Computed values

Formula  Case  Method  Remark  Adsorption energy, defined as E(adsorbate/surface) − E(surface) − E(free adsorbate) [eV]
imidazole adsorbed on amorphous SiO2 with 4.1 OH per nm²  coverage 0.69 per nm², intact  r2SCAN+rVV10  this method missed its lab check; one small patch, and a learned potential made the glass; the surface is metastable, as it has a lower form  -1.29